Within r2SCAN, Ag$_{2}$RhCoTe$_{8}$ (No. 12) is found to have an average bond length from Rh to its 6 closest atoms of 2.674 Å and an average bond length from Co to its 6 closest atoms of 2.584 Å.